First-principles data

AlB$_{4}$N$_{3}$P$_{2}$ (R3m) was studied in LAK, where its computed band gap equals 1.06 eV.